Calculated properties

RbY2F7 (space group Cmmm) was studied in r2SCAN meta-GGA, where its energy of formation equals -4.19 eV/atom.

Within r2SCAN meta-GGA, rhombohedral CaYH3F (space group No. 160) is found to have an energy of formation of -1.54 eV/atom.

tetragonal RbTlAl2Te4 (space group No. 97) was studied in r2SCAN+rVV10, where its energy of formation equals -0.75 eV/atom.

PbFCl-type BiOBr was studied in HSE06+D3, where its energy of formation equals -1.17 eV/atom. As measured, BiOBr (P4/nmm) has a formation enthalpy of -297 kJ/mol.